Computed values

Within DFT-PBEsol, ordered PbS0.5Te0.5(0 0 1) (#12) (14.3 Å thick layer) is found to have a computed bandgap energy of 0.4 eV.